Computed values

We ran DFT-PBEsol on the neutral point defect Sb_{i} in NiSbSe4 (space group P2/m) (24-atom simulation cell) and found that its density of electronic states g(E) within roughly 0.4 eV on either side of the Fermi level is 0.504 states/eV per atom.
When the (10-10) surface of 211 MAX phase Ti2AlC (film thickness 13.3 Å) is calculated with DFT-PBE, the average distance from each atom to its closest neighbor is 2.269 Å, the slab thickness between the outermost nuclei is 11.93 Å and the closest atom–atom distance is 2.035 Å.
We ran r2SCAN+rVV10 on the point defect Sn_{In} in copper indium selenide (space group P-4m2) (1/8 substitution) (remark: doubtful: it includes the strain energy of another functional's geometry) and found that its substitution energy E_sub is 1.35 eV.
When the neutral point defect Va_{C} (site 2 of 4) in SnSi3C4 (space group P3m1) (32-atom supercell, elemental reference states) is calculated with PBE+D3(BJ) (remark: doubtful: it includes the strain energy of another functional's geometry), the defect formation energy is 0.01 eV.
We ran RPBE on the (0 1 0) surface of OsPtO4 (space group Cmmm) (film thickness 12.9 Å) and found that its E_vac − E_F is 6.04 eV.
When a sheet of SnPbO2 (space group P4/nmm) (3 layers) is calculated with rev-vdW-DF2, the cleaving energy is 0.35 J/m2.
When the neutral point defect Va_{As} in aluminium arsenide (space group Cmc21) (-1% biaxial (10-10) strain, 32-atom supercell, Al-rich conditions) is calculated with DFT-PBE (remark: doubtful: it includes the strain energy of another functional's geometry), the defect formation energy is 2.73 eV.
We ran PET-OMAD-S (machine-learned potential) on a neutral C-on-N antisite (site 1 of 2) in Ta6CN2 (space group P312) (27-atom cell, from the pure elements) and found that its defect formation energy is 1.26 eV.
When AuSn2 (space group Pbca) is calculated with PW91, the density of electronic states g(E) within roughly 0.4 eV on either side of the Fermi level is 0.348 states/eV per atom.
When a nanosheet of tetradymite-type Sb2SeTe2 (2L) is calculated with PBE+D3(BJ), the average distance from each atom to its closest neighbor is 2.983 Å, the thickness t measured between outermost atomic centres is 16.89 Å and the average interlayer spacing is 9.835 Å.
When the point defect P_{N} in rock-salt titanium(III) nitride (1/16 substitution) is calculated with PET-OMat-S (machine-learned potential), the substitution energy E_sub is 3.82 eV.
When the neutral point defect Va_{P} (site 6 of 7) in GaAl6P7 (space group Cm) (42-atom supercell, elemental reference states) is calculated with DFT-PBEsol, the defect formation energy is 4.00 eV.